Pca21 CoAsS(010) on P42/nmc ZrO2(001) / r2SCAN+rVV10 with HSE06 band edges / valence offset (film less substrate) 2.70 eV / conduction offset (film less substrate) -1.20 eV
cubic MgAl<sub>2</sub>O<sub>4</sub>(110) grown on cubic Cu<sub>3</sub>NbS<sub>4</sub>(110) / r2SCAN+rVV10 / shortest distance across 1.89 Å
delafossite PtCoO<sub>2</sub>(0001) grown on cubic ZrIr<sub>3</sub>(111) / r2SCAN+rVV10 / work of separation 6.20 J/m² / shortest distance across 2.74 Å / contact potential 0.576 eV
monoclinic NbAs<sub>2</sub>(10-1) grown on rhombohedral CaCN<sub>2</sub>(01-12) / r2SCAN+rVV10 (remark: this method failed a lab check: work of separation) / work of separation 0.418 J/m²
pyrite-type PdSb<sub>2</sub>(100) grown on tetragonal LaOF(001) / r2SCAN+rVV10 (remark: this method failed a lab check: work of separation) / work of separation 0.506 J/m²
a-Al<sub>2</sub>O<sub>3</sub> covered by W<sub>3</sub>Re / r2SCAN with HSE06 band edges (remark: a learned potential made the glass; doubtful) / hole barrier 4.21 eV
cubic TiPtSn(110) deposited on orthorhombic Na<sub>2</sub>PtO<sub>2</sub>(001), fit 2 / r2SCAN+rVV10 with HSE06 band edges / valence offset (film less substrate) 0.981 eV / conduction offset (film less substrate) -1.00 eV
Fddd Sc2S3(001) on Cmcm Gd3NbO7(100) / r2SCAN+rVV10 / work of separation 2.21 J/m² / shortest distance across 2.02 Å / interface dipole 3.22 eV
film of fcc Al(111) on rhombohedral Cs<sub>2</sub>O(0001) / r2SCAN+rVV10 with HSE06 band edges (remark: this method failed a lab check: a barrier's change between two metals on one substrate) / electron barrier 1.65 eV / hole barrier 0.616 eV
interface of AlP with MgS on a (110) AlP<sub>0.875</sub>Sb<sub>0.125</sub> substrate / HSE06 with spin–orbit coupling (remark: this method failed a lab check: barrier for electrons) / electron barrier from the first layer into the second 0.504 eV
monoclinic Nb<sub>2</sub>Se<sub>3</sub>(10-1) grown on sillenite Bi<sub>12</sub>GeO<sub>20</sub>(110), fit 2 / r2SCAN+rVV10 / shortest distance across 2.04 Å / interface dipole 0.906 eV
tetragonal Ta<sub>3</sub>B<sub>2</sub>(100) grown on hexagonal TaB<sub>2</sub>(10-12) / r2SCAN+rVV10 / work of separation 5.44 J/m² / shortest distance across 1.76 Å / contact potential -0.743 eV
In0.5625Ga0.4375As/In0.75Al0.25As0.625Sb0.375 on InAs(001) / HSE06 with spin–orbit coupling / electron barrier from the first layer into the second 0.414 eV / hole barrier from the first layer into the second -0.107 eV / calculated first layer's gap 0.208 eV / calculated second layer's gap 0.515 eV
fcc Au(111) grown on rhombohedral Tl<sub>2</sub>O(0001) / r2SCAN+rVV10 (remark: this method failed a lab check: work of separation) / work of separation 0.947 J/m²
P63mc GaN(11-20) on Fm-3m KF(100) / r2SCAN+rVV10 / work of separation 0.901 J/m² / shortest distance across 2.05 Å / interface dipole 3.27 eV
film of cubic ScAl<sub>3</sub>(110) on α-Ge<sub>3</sub>N<sub>4</sub>(10-10) / r2SCAN+rVV10 with HSE06 band edges (remark: this method failed a lab check: a barrier's change between two metals on one substrate) / electron barrier 1.12 eV / hole barrier 2.71 eV
C2/c Lu2SiO5(11-1) on Pnma Ca2Sn(100) / r2SCAN+rVV10 with HSE06 band edges / valence offset (film less substrate) -5.25 eV / conduction offset (film less substrate) 0.882 eV
C2/m TaSb2(20-1) on Fm-3m Cu(100) / r2SCAN+rVV10 / work of separation 2.10 J/m² / shortest distance across 2.43 Å / contact potential 0.286 eV
interface of Ga<sub>0.3125</sub>Al<sub>0.6875</sub>N with Ga<sub>0.8125</sub>Al<sub>0.1875</sub>N on a (0001) GaN substrate / HSE06 with spin–orbit coupling / electron barrier from the first layer into the second -0.602 eV / calculated first layer's gap 4.45 eV / calculated second layer's gap 3.57 eV
fcc Cu(111) grown on cubic Li<sub>3</sub>Sb(111) / r2SCAN+rVV10 (remark: this method failed a lab check: work of separation) / work of separation 1.17 J/m²
zinc-blende ZnTe(100) deposited on cubic BaSnO<sub>3</sub>(100), fit 3 / r2SCAN+rVV10 with HSE06 band edges / valence offset (film less substrate) 2.52 eV / conduction offset (film less substrate) 1.97 eV
1:2 ordered perovskite Ba<sub>3</sub>MgNb<sub>2</sub>O<sub>9</sub>(01-11) grown on cubic Ge(100) / r2SCAN+rVV10 / shortest distance across 1.87 Å / interface dipole -3.56 eV
Fm-3m ScSb(100) on Pnma Sb2Se3(101), fit 2 / r2SCAN+rVV10 / shortest distance across 2.67 Å / interface dipole -0.449 eV
orthorhombic antiperovskite Sr<sub>3</sub>SiO(010) grown on cubic MgS(100) / r2SCAN+rVV10 / work of separation 0.828 J/m² / shortest distance across 1.93 Å / interface dipole -0.254 eV